Q: What does r²SCAN give for CdMg3Te4 (Pmm2)?
A: The formation energy from the elements is -0.94 eV/atom.

Q: What does r²SCAN give for RbK3Tl2I6 (C2)?
A: The formation energy from the elements is -1.51 eV/atom.